Compound	Space group	System	Method	VBM depth below vacuum [eV]
Ga$_{2}$SrO$_{4}$	P2$_{1}$/m, No. 11	(010)-oriented surface	r2SCAN meta-GGA	5.0
Al$_{2}$TeSe$_{4}$	I4/m, No. 87	(100)-oriented surface	r2SCAN+rVV10	6.1
Ba5In4Te4S7	Imm2	(010) surface	r2SCAN+rVV10	5.8
Y$_{2}$CaSe$_{2}$S$_{2}$	Pnma, No. 62	(001)-oriented surface	r2SCAN+rVV10	6.1
ZrS$_{3}$	P2$_{1}$/m, No. 11	(001)-oriented surface	r2SCAN+rVV10	6.3
Ba3TaSb3O	Pnma	(001) surface	r2SCAN+rVV10	3.6
CaNb3O6	Immm	(101) surface	r2SCAN meta-GGA	3.2
As$_{4}$O$_{5}$Cl$_{2}$	P2$_{1}$/c, No. 14	(100)-oriented surface	r2SCAN+rVV10	6.9